Simulation summary

HSE06 on r²SCAN geometries gives an ordered substitutional alloy with In occupying 1/8 of the Al sites in AlN (space group P6_3mc, #186) (B4 parent lattice, cell formula Al7InN8, cell symmetry P3m1, total charge 0, tensile axis [0001], uniaxial stress conditions) (remark: not checked against measurements; earlier instabilities weren't tested) an ideal strength in tension, estimated at the strain where the r2SCAN stress peaks of 36.6 GPa.
RPBE predicts that an ordered alloy with B on 1 of 8 Ga sites in GaAs (space group F-43m) (neutral Ga7BAs8 cell of symmetry F-43m, in tension along [111], other stresses relaxed) (remark: not checked against measurements; earlier instabilities weren't tested) has an ideal tensile strength σ_ideal at the first Cauchy stress maximum of 7.25 GPa, an engineering tensile strain at peak stress of 8.1 % and a change in ideal tensile strength relative to the pure host of -24.3 %.
HSE06 on r²SCAN geometries predicts that an ordered substitutional alloy with Be occupying 1/16 of the Si sites in Si (space group Fd-3m, #227) (neutral Si15Be supercell, space group F-43m, uniaxial tension along [111], all other stress components relaxed) (remark: not checked against measurements; a rough estimate, from a coarse k-mesh; earlier instabilities weren't tested) has an ideal strength in tension, estimated at the strain where the r2SCAN stress peaks of 22.9 GPa.